Simulation summary

| crystal | symmetry | system | observed | method | remark | result |
|---|---|---|---|---|---|---|
| ScRh4Ga3 | R-3m | - | - | HSE06 | without LO-TO splitting | highest zone-center phonon frequency 276 cm⁻¹ |
| RbMgInTe2 | Cmme | - | - | PET-MAD-S 1.6 (machine-learned potential) | without LO-TO splitting | highest zone-center phonon frequency 332 cm⁻¹ |
| Ni6CuGe | P-6m2 | +1% [1-100] uniaxial strain | - | PBEsol | - | density of states within about 0.2 eV of the Fermi level 1.252 states/eV per atom; spin polarisation near the Fermi level -43.61 %; largest spin moment on one atom 0.267 μB; energy relative to the unstrained cell 0.665 meV/atom; uniaxial stress, positive in tension 2.002 GPa |
| Pd2BiTe | P-6m2 | -2.4% [1-100] uniaxial strain | - | HISS | - | volume 21.7 Å³ per atom |
| NiCO5 | P1 | ferromagnetic alignment | - | r2SCAN+rVV10 | - | largest spin moment on one atom 1.482 μB |
| BaMoV2O8 | P-3m1 | - | - | MS2 | - | largest spin moment on one atom 1.357 μB |
| Sb2S3 | R-3c | at p = 1 GPa | Sb2S3 (Pnma) at ambient pressure: refractive index = 3.308 (at 1550 nm, crystalline state, ellipsometry) | HSE06 | - | onset of strong absorption (10 per μm) 2.416 eV; reflectance at 589 nm 31.46 %; refractive index at 589 nm 3.554; extinction coefficient at 589 nm 0.045; refractive index at 193 nm 1.745; extinction coefficient at 193 nm 2.261 |
| Nb3B2 | P4/mbm | +3% [110] uniaxial strain | - | PBEsol | - | density of states within about 0.2 eV of the Fermi level 0.268 states/eV per atom; energy relative to the unstrained cell 13.29 meV/atom; uniaxial stress, positive in tension 11.61 GPa |
| CoRuAg14 | Cmmm | - | - | PET-OMat-S (machine-learned potential) | - | shear modulus (Hill average) 27.24 GPa; Young's modulus (Hill average) 74.69 GPa; Poisson's ratio (Hill average) 0.371; longitudinal speed of sound in a polycrystal 3.627 km/s; transverse speed of sound in a polycrystal 1.643 km/s; elastic Debye temperature 213.8 K |
| FePSe | P21/c | +0.75% uniaxial strain along [001] | - | B1WC | - | theoretical smallest direct gap 1.594 eV |
| CrAg2 | I4/mmm | - | - | PBEsol+SOC | - | net magnetic moment 0.00 μB per atom |
| HfZrMo2S4Se4 | C2/m | - | - | r2SCAN+rVV10 | - | density of states within about 0.4 eV of the Fermi level 0.282 states/eV per atom |
| CsSnF3 | R3c | - | - | SevenNet-0 (machine-learned potential) | - | formation energy -2.50 eV per atom |
| Cs2GeClBr3 | Immm | (001) biaxial strain, ε = -3% | - | HSE06 | - | volume 36.6 Å³ per atom |
| SrAgAs | P-6m2 | - | - | PBEsol | without LO-TO splitting | highest zone-center phonon frequency 188 cm⁻¹ |
| Ta4Ni | I4/m | - | - | MACE-MPA-0 (machine-learned potential) | - | elastic constant C44 46.78 GPa; Poisson's ratio (Hill average) 0.397; longitudinal speed of sound in a polycrystal 3.910 km/s; transverse speed of sound in a polycrystal 1.615 km/s; elastic Debye temperature 212.9 K |